First-principles data

Compound, Symmetry, Case, Method, Nearest-neighbor Nb-N distance (charge state +1) [Å], Nb dopant offset from the lattice site at q = +1 [Å], Nearest-neighbor Nb-N distance (charge state 0) [Å], Nb dopant offset from the lattice site at q = 0 [Å], Nearest-neighbor Nb-N distance (charge state -1) [Å], Nb dopant offset from the lattice site at q = -1 [Å]
Si2CN4, Aea2, Nb on Si's site, HSE06, 1.90, 0.16, 1.97, 0.27, 2.04, 0.43